Computed values

Ru(10-15) surface with adsorbed Ru(CH3C(CH)C(CH2)CH3) by rev-vdW-DF2 => shortest adsorbate-surface Ru-Ru bond length 2.44 Å, smallest bond length between C of the adsorbate and Ru of the surface 2.17 Å, adsorbate Ru–C bond length 2.02 Å, max. C-C bond length (adsorbate) 1.52 Å